First-principles data

When MnBiNaF6 in #163 is calculated with r2SCAN+U, the average Bader volume per Na atom is 7.8 Å³, the average Bader volume per Bi atom is 17.8 Å³, the average Bader volume per Mn atom is 9.9 Å³ and the average Bader volume per F atom is 16.2 Å³.
When Sc8AsTe4Se3 in #166 is calculated with DFT-r2SCAN, the EFG Vzz (As) is -0.32 ×10²¹ V/m², the EFG asymmetry parameter η at the As site is 0.00, the unsigned quadrupole coupling constant (QCC) of As is 2.44 MHz, the highest NQR transition frequency for As is 1.22 MHz, the EFG Vzz (Se) is -2.00 ×10²¹ V/m² and the EFG asymmetry parameter η at the Se site is 0.33.